Calculated properties

K6MnTe4 in P63mc (spins alternating (0001) planes) was studied in DFT-PBEsol, where its computed smallest direct gap equals 1.570 eV.
BiSb₃Se₆ in R3m (shear strain of +1.5% between the [11̄00] and [0001] directions) was studied in PET-OMat-S+D3(BJ) (machine-learned potential), where its energy relative to the unstrained cell equals 0.421 meV/atom and its shear stress equals 0.357 GPa.